Simulation summary

* TiMnIr (No. 74): PBEsol crystal density 11.62 g/cm3, mean nearest-neighbour (NN) spacing 2.530 Å, a 4.656 Å, length of lattice vector b 5.182 Å, c 6.988 Å, mean distance d_avg of the 16 nearest atoms from the Ti site 2.922 Å
* CoVAl (No. 107): revTPSS mean atomic volume 12.1 Å^3/atom